| Formula | Symmetry | Case | Method | Remark | Result |
|---|---|---|---|---|---|
| Ni3Cu | P4/mmm | Ag substituting for Cu, 1 in 8 | PBEsol+DMFT | - | largest paramagnetic-state d-shell local moment at long times 0.313 Bohr magnetons; maximum instantaneous local moment of a d shell 1.032 Bohr magnetons |
| monoclinic CrP2 | No. 12 | - | PBEsol+DMFT | - | largest paramagnetic-state d-shell local moment at long times 0.110 Bohr magnetons; maximum instantaneous local moment of a d shell 1.835 Bohr magnetons; quasiparticle mass renormalization 1.159 |
| Heusler MnFe2Si | - | In_Si defect, site fraction 1/8 | PBEsol+DMFT | - | largest paramagnetic-state d-shell local moment at long times 2.935 Bohr magnetons; maximum instantaneous local moment of a d shell 3.225 Bohr magnetons |
| cubic ZrNiBi | No. 216 | - | PBEsol+DMFT | - | largest paramagnetic-state d-shell local moment at long times 0.035 Bohr magnetons; maximum instantaneous local moment of a d shell 0.967 Bohr magnetons |
| tetragonal VCo4Al5 | No. 123 | (101) surface, 11.0 Å slab | PBEsol+DMFT | - | largest paramagnetic-state d-shell local moment at long times 1.065 Bohr magnetons; maximum instantaneous local moment of a d shell 2.068 Bohr magnetons; quasiparticle mass renormalization 2.358 |
| cubic VPt3 | No. 221 | - | PBEsol+DMFT | - | largest paramagnetic-state d-shell local moment at long times 1.341 Bohr magnetons; maximum instantaneous local moment of a d shell 2.212 Bohr magnetons |
| Mn4Ru8Sb3As | Pm-3m | - | PBEsol+DMFT | - | largest paramagnetic-state d-shell local moment at long times 3.710 Bohr magnetons; maximum instantaneous local moment of a d shell 3.830 Bohr magnetons |
| AgRh3Pt5 | Fmm2 | - | PBEsol+DMFT | - | largest paramagnetic-state d-shell local moment at long times 0.332 Bohr magnetons; maximum instantaneous local moment of a d shell 1.309 Bohr magnetons; quasiparticle mass renormalization 1.169 |
| orthorhombic Mn2Au3 | No. 69 | neutral V_Au defect (10-fold site), 30-atom supercell | PBEsol+DMFT | - | largest paramagnetic-state d-shell local moment at long times 3.873 Bohr magnetons; maximum instantaneous local moment of a d shell 3.959 Bohr magnetons |
| monoclinic FeNiSe4 | No. 12 | Co_Ni defect, site fraction 1/6 | PBEsol+DMFT | - | largest paramagnetic-state d-shell local moment at long times 1.413 Bohr magnetons; maximum instantaneous local moment of a d shell 2.086 Bohr magnetons |
| tetragonal Ni6SnTe2 | No. 107 | (100) surface, 3.7 Å slab | PBEsol+DMFT | - | largest paramagnetic-state d-shell local moment at long times 0.509 Bohr magnetons; maximum instantaneous local moment of a d shell 1.023 Bohr magnetons; quasiparticle mass renormalization 1.973 |
| cubic MnIr3 | No. 221 | - | PBEsol+DMFT | - | largest paramagnetic-state d-shell local moment at long times 1.989 Bohr magnetons; maximum instantaneous local moment of a d shell 2.753 Bohr magnetons; quasiparticle mass renormalization 2.897 |
| D022 NbAl3 | - | Pb_Nb defect, site fraction 1/9 | PBEsol+DMFT | - | largest paramagnetic-state d-shell local moment at long times 0.044 Bohr magnetons; maximum instantaneous local moment of a d shell 1.723 Bohr magnetons |
| D019 Fe3Ga | No. 194 | Pt_Fe defect, doped with 8.33% platinum | PBEsol+DMFT | - | largest paramagnetic-state d-shell local moment at long times 1.913 Bohr magnetons; maximum instantaneous local moment of a d shell 2.401 Bohr magnetons |
| cubic Cr4CoGaS8 | No. 216 | Bi_S defect (next to 1 Co and 3 Cr), site fraction 1/32 | PBEsol+DMFT | doubtful: the cells may be in different spin or electronic states, so their differences needn't come from the stated change | largest paramagnetic-state d-shell local moment at long times 3.322 Bohr magnetons; maximum instantaneous local moment of a d shell 3.525 Bohr magnetons |
| rhombohedral Cu2Ti3CrS8 | No. 166 | Sb_S defect (next to 1 Cu and 3 Ti), site fraction 1/16 | PBEsol+DMFT | not the ground state | largest paramagnetic-state d-shell local moment at long times 3.264 Bohr magnetons; maximum instantaneous local moment of a d shell 3.475 Bohr magnetons |
| Ba3SrRu2O9 | P-3m1 | Mn substituting for Ru, 1 in 6 | PBEsol+DMFT | - | largest paramagnetic-state d-shell local moment at long times 2.898 Bohr magnetons; maximum instantaneous local moment of a d shell 3.138 Bohr magnetons |
| orthorhombic CoNiAs | No. 62 | - | PBEsol+DMFT | - | largest paramagnetic-state d-shell local moment at long times 0.104 Bohr magnetons; maximum instantaneous local moment of a d shell 1.370 Bohr magnetons; quasiparticle mass renormalization 1.385 |
| cubic PdSbF6 | No. 225 | - | PBEsol+DMFT | - | largest paramagnetic-state d-shell local moment at long times 1.696 Bohr magnetons; maximum instantaneous local moment of a d shell 1.829 Bohr magnetons |
| FeSbSe | P21/c | - | PBEsol+DMFT | - | largest paramagnetic-state d-shell local moment at long times 0.081 Bohr magnetons; maximum instantaneous local moment of a d shell 1.656 Bohr magnetons |
| tetragonal Mn2FeRuNi2Ga2 | No. 115 | - | PBEsol+DMFT | - | largest paramagnetic-state d-shell local moment at long times 3.217 Bohr magnetons; maximum instantaneous local moment of a d shell 3.451 Bohr magnetons |
| monoclinic Nb2Ru2Al | No. 12 | - | PBEsol+DMFT | - | largest paramagnetic-state d-shell local moment at long times 0.116 Bohr magnetons; maximum instantaneous local moment of a d shell 1.725 Bohr magnetons; quasiparticle mass renormalization 1.127 |
| tetragonal LaMoO4 | No. 141 | - | PBEsol+DMFT | - | largest paramagnetic-state d-shell local moment at long times 0.824 Bohr magnetons; maximum instantaneous local moment of a d shell 1.631 Bohr magnetons; quasiparticle mass renormalization 3.558 |
| orthorhombic LaHfCo10 | No. 47 | - | PBEsol+DMFT | - | largest paramagnetic-state d-shell local moment at long times 0.917 Bohr magnetons; maximum instantaneous local moment of a d shell 1.658 Bohr magnetons |
| rhombohedral CoPd3Ni3 | No. 160 | - | PBEsol+DMFT | - | largest paramagnetic-state d-shell local moment at long times 1.429 Bohr magnetons; maximum instantaneous local moment of a d shell 1.855 Bohr magnetons; quasiparticle mass renormalization 2.735 |
| tetragonal CoCu8 | No. 139 | (110) surface, 10.6 Å slab | PBEsol+DMFT | - | largest paramagnetic-state d-shell local moment at long times 1.125 Bohr magnetons; maximum instantaneous local moment of a d shell 1.630 Bohr magnetons; quasiparticle mass renormalization 2.550 |
| Ti2CoPd | P4/mmm | (110) surface, 5.9 Å film | PBEsol+DMFT | - | largest paramagnetic-state d-shell local moment at long times 0.258 Bohr magnetons; maximum instantaneous local moment of a d shell 1.684 Bohr magnetons; quasiparticle mass renormalization 1.301 |
| tetragonal TiAl8 | No. 139 | - | PBEsol+DMFT | - | largest paramagnetic-state d-shell local moment at long times 0.257 Bohr magnetons; maximum instantaneous local moment of a d shell 1.693 Bohr magnetons; quasiparticle mass renormalization 1.095 |
| orthorhombic YNiGa2 | No. 63 | (001) surface, 6.6 Å slab | PBEsol+DMFT | - | largest paramagnetic-state d-shell local moment at long times 0.036 Bohr magnetons; maximum instantaneous local moment of a d shell 1.010 Bohr magnetons; quasiparticle mass renormalization 1.064 |
| monoclinic MnCo2Bi3S6 | No. 12 | - | PBEsol+DMFT | - | largest paramagnetic-state d-shell local moment at long times 2.502 Bohr magnetons; maximum instantaneous local moment of a d shell 2.839 Bohr magnetons |
| orthorhombic Hf3TiIn | No. 63 | Ta_Hf defect (site 2 of 3), doped with 16.7% tantalum | PBEsol+DMFT | - | largest paramagnetic-state d-shell local moment at long times 0.142 Bohr magnetons; maximum instantaneous local moment of a d shell 1.621 Bohr magnetons |
| rhombohedral Sr8RuIrO12 | No. 148 | - | PBEsol+DMFT | - | largest paramagnetic-state d-shell local moment at long times 2.511 Bohr magnetons; maximum instantaneous local moment of a d shell 2.794 Bohr magnetons |